Simulation summary

[transition-state theory on r2SCAN+rVV10] Ru (0001), bare, reaction [C4H9S]* + Ru(acac)3 → acac* + [C4H9S]Ru(acac)2 (Ru(acac)3 = tris(acetylacetonato)ruthenium) at a full inhibitor layer of butanethiol (bound by BuSH → C4H9S* + ½ H2; 5.7 per nm²), lateral cell area 1.57 nm², under 10 Pa of gas (remark: not checked against measurements; a surface atom is drawn up, over an unknown barrier; an inhibitor lifts off the surface, over an unknown barrier; from a constrained structure, not a true saddle; includes a rearrangement of the surface; its electronic state is in doubt; the final products' energy is unknown; the top may be a constrained point on the way into the layer; with estimated vibrations): log10 of the net rate per site in s⁻¹, ignoring competing reactions (150 °C) = -86.4, log10 of the net rate per site in s⁻¹, ignoring competing reactions (250 °C) = -71.3, log10 of the net rate per site in s⁻¹, ignoring competing reactions (350 °C) = -61.0
[transition-state theory on optB88-vdW//r2SCAN+rVV10] OH-terminated amorphous SiO2 (4.1 OH nm⁻²), dicarbonyl(methylcyclopentadienyl)(nitrosyl)molybdenum adsorbed on a full inhibitor layer of (dimethylamino)trimethylsilane (bound by SiMe3(NMe2) + H* → SiC3H9* + C2H7N; 2.8 per nm²), lateral cell area 1.45 nm², under 10 Pa of gas (remark: not checked against measurements; one patch of a glass that a learned potential made; the slab has a lower form; with estimated vibrations): log10 of the equilibrium fractional coverage by the intact molecule, ignoring reactions (250 °C) = -7.4